We ran RPBE with the computational hydrogen electrode on Pd/Rh(111) and found that its overpotential for ORR is 0.617 V.